First-principles data

compound	system	method	remark	result
N diffusion along the Rh(111)/Ta-terminated WC-type TaN(0001) coincidence interface	lattices matched 16:13 by surface cells, in-plane rotation 13.9°, TaN lattice strained to fit by 1.5% and 1.5%	DFT-PBEsol	the same calculation in r2SCAN missed its lab check; an idealized interface	substitutional nitrogen energy relative to the most stable nitrogen state there 1.15 eV; energy of the N interstitial relative to the lowest-energy N configuration there 0.00 eV
N diffusion along the coincidence interface of Ir(111) with Si-terminated 3C-SiC(111)	lattices matched 4:3 by surface cells, in-plane rotation 30°, SiC lattice strained to fit by 1.9% and 1.9%	DFT-PBEsol	the same calculation in r2SCAN missed its lab check; an idealized interface	substitutional nitrogen energy relative to the most stable nitrogen state there 1.03 eV; energy of the N interstitial relative to the lowest-energy N configuration there 0.00 eV
N diffusion along the coincidence interface of Ru(0001) with O-terminated α-quartz SiO2(0001)	lattices matched 13:4 by surface cells, in-plane rotation 13.9°, SiO2 lattice strained to fit by -0.9% and -0.9%	DFT-r2SCAN	this method missed its lab check; an idealized interface	substitutional nitrogen energy relative to the most stable nitrogen state there 1.17 eV
grain-boundary diffusion of N along the Σ11 (113)[1-10] symmetric tilt boundary of fcc Au	-	DFT-r2SCAN	this method missed its lab check	substitutional nitrogen energy relative to the most stable nitrogen state there 0.23 eV; energy of the N interstitial relative to the lowest-energy N configuration there 0.00 eV
N diffusion along the coincidence interface of Ru(0001) with Ti(0001)	CSL-type match of 16:13 surface cells, in-plane rotation 13.9°, Ti strain 2.2% and 2.2%	DFT-r2SCAN	this method missed its lab check; an idealized interface	substitutional nitrogen energy relative to the most stable nitrogen state there 2.43 eV